- bare ruthenium(0001) versus amorphous SiO2, OH coverage 4.1 nm⁻², initial uptake of tetrakis(dimethylamido)zirconium with no inhibitor, under 10 Pa of precursor: transition-state theory on r²SCAN+rVV10 (no better than guessing on published processes) (remark: this method missed its lab check on sticking probabilities; first steps on ideal surfaces, not a film's selectivity; one patch of a glass that a learned potential made; the slab has a lower form; this approach missed its lab check on selectivity; uptake on Ru(0001) may be too high; uptake on SiO2 may be too high) log10 of the uptake rate on Ru(0001) over that on SiO2 (150 °C) 0.0, log10 of the uptake rate on Ru(0001) over that on SiO2 (250 °C) 0.0, log10 of the uptake rate on Ru(0001) over that on SiO2 (350 °C) 0.0